Calculated properties

(001) γ-TiCu surface, 17.5 Å film | GGA-PBEsol | surface energy σ: 2.73 J/m2
(001) RuCu₂ surface [I4/mmm], 11.6 Å film | PET-MAD-S 1.6 (machine-learned potential) | surface energy σ: 1.86 J/m2
(010) HfZrO₄ surface [Cmmm], 3.5 Å film | GGA-PBE | surface energy σ: 1.85 J/m2
delafossite PdCoO2 [R-3m], (11-20) surface, 8.4 Å film | r²SCAN (remark: doubtful: it includes the strain energy of another functional's geometry) | surface energy σ: 1.88 J/m2